Within DFT (r2SCAN), V3MoO6 [R3, #146] (remark: doubtful) is found to have a volume of 10.2 Å3/atom.
Within DFT-PBEsol, ZnSnPAs [R3m, #160] is found to have an isotropic shear modulus μ (Hill approximation) of 32.40 GPa, a polycrystalline Young's modulus (Hill) of 82.82 GPa, a C11 of 120.9 GPa, a C12 of 45.12 GPa, a C13 of 28.91 GPa and a C33 of 113.8 GPa.
CuAuZnGeTe4 [I-4, #82] was studied in PBEsol+D3(BJ), where its calculated band gap equals 0.00 eV.
LuMgNO [P4/mmm, #123] ((110)-plane biaxial strain: +1%) was studied in DFT-PBEsol, where its softest optical mode frequency at q = 0 (negative if unstable) equals 121.3 cm-1.
Within DFT-PBEsol, HfTiMoAu [P4mm, #99] is found to have a C33 of 226.6 GPa, a C44 of 45.53 GPa, a Poisson's ratio (Hill) of 0.362, an isotropic aggregate VP of 4.330 km/s, a polycrystalline transverse sound velocity of 2.012 km/s and a Debye temperature from elastic wave velocities of 261.9 K.
ZnPSe2S [P-1, #2] was studied in MACE-MPA-0+D3(BJ) (machine-learned potential), where its volume equals 21.6 Å3/atom.
PdRhCo3 [Cmmm, #65] was studied in DFT-PBEsol, where its magnetic moment equals 1.21 μB/atom.
Ba3Te [C2/m, #12] was studied in hybrid DFT (HSE06), where its volume equals 59.1 Å3/atom.
PdNi2ZnCd2 [I4mm, #107] was studied in rev-vdW-DF2 (remark: doubtful: it includes the strain energy of another functional's geometry), where its mixing enthalpy with respect to P4/mmm PdNi2Zn3 and P4/mmm PdNi2Cd3 equals 29.71 meV per atom.
Within optB88-vdW, AuCuIn2Te4 [I-42m, #121] is found to have a volume of 33.3 Å3/atom.
Within hybrid DFT (HSE06), TaW2Mo [Imm2, #44] (remark: doubtful: differences from other cells or methods may come from unequal k-meshes, smearings or other settings; without LO-TO splitting) is found to have a highest optical phonon frequency at Γ of 257 cm-1.
ScAl2N3 [I-4m2] was studied in DFT-PBEsol, where its softest optical mode frequency at q = 0 (negative if unstable) equals 207.9 cm-1, its orientationally averaged electronic relative permittivity εr,∞ equals 5.564, its κl,avg (300 K) equals 89.96 W/(m K), its phonon thermal conductivity perpendicular to the c-axis at 300 K equals 111.8 W/(m K), its lattice thermal conductivity (κxx + κyy + κzz)/3 at 300 K with one isotope per element equals 90.03 W/(m K) and its directionally averaged long-wavelength refractive index equals 2.359.